Computed values

BaGa2ZrCl8 in P2/m
functional: r2SCAN+rVV10 shifted to the HSE06 gap
n(589 nm) at 27° from c: 1.93
refractive index for 589 nm light polarised parallel to the b-axis: 2.06
refractive index at 589 nm for light polarized at 47° to a: 2.20

CrRuF6 in R-3
functional: r2SCAN+U shifted to the HSE06 gap
ordinary refractive index at 589 nm: 1.84
refractive index along the c axis at 589 nm: 1.88